DFT results

At the PBEsol level, K2PbSnAs2 (space group P3m1) shows a Debye temperature from elastic constants of 186.8 K.
At the PBEsol level, ordered In0.25Al0.75P (space group Pmm2) shows a Debye temperature from elastic constants of 439.6 K.
According to PBEsol, Hf2PtGa2 (space group C2/m) has a Debye temperature from elastic constants of 273.7 K.
According to PBEsol, Rh3Zn2Al (space group Cmmm) has a Debye temperature from elastic constants of 444.1 K.
At the SevenNet-l3i5 (machine-learned potential) level, ZnPb3S4 (space group Pm-3m) shows a Debye temperature from elastic constants of 231.3 K.
According to PET-OMAD-S (machine-learned potential), Ti2TaSi6 (space group C222) has a Debye temperature from elastic constants of 581.0 K.
According to LDA, KNaH2 (space group P4/mmm) has a Debye temperature from elastic constants of 404.0 K.
At the PBEsol level, HgZnCdSSe2 (space group P1) (remark: doubtful: it relaxed to a cell whose proportions differ from the given one's by over 8%) shows a Debye temperature from elastic constants of 200.8 K.
At the PBEsol level, Cs4RbCuSb2 (space group R-3m) shows a Debye temperature from elastic constants of 92.75 K.
At the PET-OMAD-S (machine-learned potential) level, ordered In0.25Al0.75As0.25Sb0.75 (space group Cm) shows a Debye temperature from elastic constants of 257.6 K.
According to PBEsol, Al3BN2P2 (space group P3m1) has a Debye temperature from elastic constants of 709.9 K.
At the PBEsol level, La2BiS (space group R-3m) shows a Debye temperature from elastic constants of 235.5 K.